Computed values

Ruddlesden-Popper SrLa2Al2O7, (001) facet | r²SCAN | valence band maximum below the vacuum level 4.26 eV
O3-NaCrO2 [R-3m], (10-14) surface | r2SCAN+U | valence band maximum below the vacuum level 3.97 eV
RbCuO2 [Cmcm, orthorhombic], (110) facet | r²SCAN | valence band maximum below the vacuum level 3.47 eV
La5Si3O13 [P63/m], (10-10) surface | r²SCAN | valence band maximum below the vacuum level 4.09 eV
K6CdTe4 [P6_3mc, hexagonal], (10-10) facet | r²SCAN | valence band maximum below the vacuum level 3.32 eV
NaMgAs [P4/nmm, tetragonal], (001) facet | r²SCAN | valence band maximum below the vacuum level 3.07 eV
stannite Cu2CdSnS4 [I-42m, tetragonal], (001) facet | r²SCAN | valence band maximum below the vacuum level 5.14 eV
NaGdO2 [I41/amd], (100) surface | r²SCAN | valence band maximum below the vacuum level 4.43 eV
BaSnGeO5 [C2/c, monoclinic], (100) facet | r²SCAN | valence band maximum below the vacuum level 6.32 eV
ScMoO2 [C2/c], (111) surface | r2SCAN+U+rVV10 | valence band maximum below the vacuum level 4.21 eV
LaBiO4 [P2_1/c, monoclinic], (11-2) facet | r2SCAN+rVV10 | valence band maximum below the vacuum level 6.76 eV
Li2CdSiS4 [Pmn2_1, orthorhombic], (010) facet | r²SCAN | valence band maximum below the vacuum level 6.16 eV
AgIn3As2Te2 [P-4m2, tetragonal], (001) facet | r2SCAN+rVV10 | valence band maximum below the vacuum level 5.53 eV
Sr8RhZr7O24 [P-1, triclinic], (02-1) facet | r²SCAN | valence band maximum below the vacuum level 4.05 eV
AlSbO3 [R-3, rhombohedral], (0001) facet | r2SCAN+rVV10 | valence band maximum below the vacuum level 5.39 eV
Nd4PdO7 [P-1], (100) surface | r²SCAN (remark: 4f levels left out) | valence band maximum below the vacuum level 4.87 eV
orthorhombic LaScO3, (100) facet | r2SCAN+rVV10 | valence band maximum below the vacuum level 5.88 eV
Cu4ZrTe4 [I-42m, tetragonal], (101) facet | r²SCAN | valence band maximum below the vacuum level 4.86 eV
TiSn15S32 [R-3m, rhombohedral], (02-21) facet | r²SCAN | valence band maximum below the vacuum level 5.66 eV
defect chalcopyrite HgGa2S4, (100) facet | r²SCAN | valence band maximum below the vacuum level 6.59 eV
Cs2AgTaS4 [Fddd, orthorhombic], (001) facet | r²SCAN | valence band maximum below the vacuum level 4.69 eV
CaY2S4 [Pnma], (100) surface | r²SCAN | valence band maximum below the vacuum level 5.54 eV
LuInO3 [Ibca, orthorhombic], (111) facet | r²SCAN | valence band maximum below the vacuum level 6.06 eV
Tl2SnSe5 [I4/mcm, tetragonal], (110) facet | r2SCAN+rVV10 | valence band maximum below the vacuum level 4.37 eV